Computed values

formula	symmetry	system	theory	remark	result
4H-SiC	P63mc	Pd on Si's site, 4H polytype, charge +2, on the Si site with 4 C at 1.89 to 1.90 Å, atom: C with 3 Si at 1.90 Å and 1 Pd at 2.02 Å, 2.0 Å from the defect	r2SCAN ΔSCF	such values missed their lab check; less sure, as charge may have moved towards the hole	C 1s core-level shift relative to the same site in the perfect crystal 1.45 eV; ΔEB(C 1s) relative to the perfect-crystal C site average 1.47 eV; core-hole screening component of the carbon 1s XPS chemical shift vs. the same crystallographic site in the defect-free crystal -0.75 eV
α-cristobalite SiO2(101) with 4.9 single silanols per nm²	-	reaction O-Hf(C5H5)(NMe2)2* + N2H4 → O-Hf(C5H5)(NMe2)(NHNH2)* + HNMe2 (co-reactant's ligand exchange; following O-H* + HfCp(NMe2)3 → O-Hf(C5H5)(NMe2)2* + HNMe2; the grafted Hf is bonded to one O of the surface), 1.63 nm² cell	r2SCAN+rVV10	-	zero-point energy correction to the activation energy from the adsorbed state -0.04 eV; ZPE(TS) − ZPE(separated reactants) 0.06 eV; zero-point correction to E_ads before reaction 0.10 eV; ZPE correction to the reaction energy, separated reactants → separated products 0.03 eV
NiSi2	Fm-3m	Ir migration by the vacancy mechanism, on Ni's site, paired with a vacancy of Ni, rich limits set by the pure elements or spontaneous vacancies, ignoring other compounds	RPBE on r2SCAN geometries	the same calculation in r2SCAN missed its lab check; an upper bound; diffusion in real samples may be far faster	activation energy for diffusion including vacancy formation in the nickel-rich limit 6.20 eV; activation energy for diffusion including vacancy formation in the silicon-rich limit 5.26 eV
an O vacancy with added 2 H near the interface of amorphous SiO2 on amorphous InGaZnO4 (model 2)	-	1.2 Å into the amorphous InGaZnO4 from interface 1	DFT (r2SCAN)	one site in one model; the passivant doesn't stay bonded at the defect; the defect moves or rebonds away from this site; this method missed its lab check	harmonic O-H stretch wavenumber, charge state +4 2839 1/cm; harmonic O-D bond-stretching wavenumber, charge state q = +4 2067 1/cm
Zr(CH₃O)/D0_23-ZrAl₃(110) (Al-terminated)	-	-	rev-vdW-DF2	this method missed its lab check	energy of formation from Zr(s), CH₄(g), H₂O(g) and H₂(g) -0.57 eV
diffusion of the N self-interstitial along the Σ7 (21-30) twin boundary in WC-type TaN	-	-	DFT (r2SCAN)	not checked against measurements	migration barrier along [0001] 1.36 eV; migration barrier along [45̄10] 3.71 eV; minimum migration barrier over directions, relative to the bulk value -1.34 eV; migration barrier in the easiest direction minus the bulk's, plus the segregation energy -7.04 eV
C on Si's site near the interface of nitrided SiO2 on the polar faces of 4H-SiC	-	3.2 Å into the 4H-SiC from interface 1, the Si face, (0001), of 4H-SiC against nitrided SiO2, at a site bonded to 4 C	hybrid DFT (HSE06)	one site in one model; this method missed its lab check	effective correlation energy U_eff at charge state 0 2.23 eV
the aqueous cleavage of the Si-O bond of Si(CH2SiH3)(OH)2-OSiH3 (a cluster model of a low-k film or a silane's monolayer) by water (helped by H3PO4)	-	3 further explicit waters, etchant at 1 mol/L, associative path	LC-ωPBE-D3(BJ)/SMD//B3LYP-D4	this method missed its lab check; the change with temperature is unreliable	log10 of the Eyring rate constant per bond (s⁻¹) at 80 °C and 1 M etchant -2.7; log10 of the Eyring rate constant per bond (s⁻¹) at 160 °C and 1 M etchant -1.9
amorphous In-Zn oxide (In:Zn = 5:1)	-	O atom (bonded to 4 In; 3.80 Å from the defect) at interstitial H (charge +1; as a hydroxyl; nearest metals Zn at 2.4 Å, In at 2.7 Å, In at 2.8 Å, In at 3.0 Å and In at 3.5 Å)	DFT (r2SCAN)	such values missed their lab check; a learned potential made the glass	¹⁷O quadrupolar coupling constant C_Q 2.73 MHz; electric-field-gradient (EFG) asymmetry η 0.18
m-hafnium dioxide	-	carbon–sulfur complex (C_O–S_O), charge -1, spin 1/2, on the O site with 4 Hf at a mean 2.20 Å and the O site with 3 Hf at a mean 2.08 Å, about C1 symmetry, nucleus: O with 3 Hf at 2.02 to 2.18 Å, 4.25 Å from the atom with the most spin	DD-PBE0 on HSE06 geometries	this charge is never the stable one	isotropic ¹⁷O HFCC -5.41 MHz; A_dip(¹⁷O) (A∥ = A_iso + 2A_dip) -1.92 MHz; electric quadrupole interaction constant eQV_zz/h of O-17 0.64 MHz; Voronoi atomic spin population ρ 0.011 electrons
molybdenum monocarbide	P6̄m2	vacancy-assisted platinum migration, replacing molybdenum, with a molybdenum-site vacancy as its partner	PBEsol on r2SCAN geometries	the same calculation in r2SCAN missed its lab check	activation energy for diffusion with a frozen-in vacancy concentration 2.80 eV
Fd-3m Si_(1−x)Ti_x with x = 0.781% (3.9×10²⁰ substitutional Ti atoms per cm³)	-	periodic dopants in the neutral charge state, lattice vectors of the r2SCAN-relaxed undoped host, spin-orbit effects omitted	HSE06 on r2SCAN geometries	not checked against measurements	dopant scattering strength for electrons 0.04 eV from the band edge at scattering vector 0.58 Å⁻¹, as rms matrix element times cell volume 44 eV Å³